Crystal	System	Functional	Remark	Result
H2O on AlN(10-10) with each top-layer Al capped by one F and each top-layer N by one H	molecular adsorption, coverage 1.08 nm⁻²	r2SCAN+rVV10	-	E_def(surface) 0.06 eV; E_def(adsorbate) 0.01 eV; ΔE_int of the deformed adsorbate and slab -0.76 eV; nonlocal dispersion contribution to the adsorption energy -0.11 eV; change in zero-point vibrational energy on adsorption 0.07 eV; highest harmonic wavenumber of the adsorbate 3880 cm-1
CCHCHCCCH2CC adsorbed on Ir(211)	-	r2SCAN+rVV10//rev-vdW-DF2	the same calculation in rev-vdW-DF2 missed its lab check	E_f (vs. CH4(g), H2(g)) 8.88 eV
clean Ru(0001)	C atom (bonded to 3 H and N; one of 6 alike) of intact adsorbed ZrCp(NMe2)3, surface coverage 0.99 nm⁻²	r2SCAN+rVV10	-	shortest C–H bond length 1.09 Å; largest bond length d(C–H) 1.12 Å; length of the C–N bond 1.46 Å; perpendicular height above the outermost heavy atom of the adsorbate-free substrate 2.7 Å
monoclinic zirconium dioxide	Mg(i), μi = μi(pure element) for every species	HSE06	a lower state may be missing; not checked against measurements	defect formation enthalpy with the Fermi energy at midgap -0.89 eV; energetically most favorable charge state, Fermi level halfway between VBM and CBM 2 e; charge-state +2 formation energy (EF at the VB maximum) -6.16 eV; charge-state +1 formation energy (EF at the VB maximum) -1.41 eV; charge-state 0 formation energy (EF at the VB maximum) 3.38 eV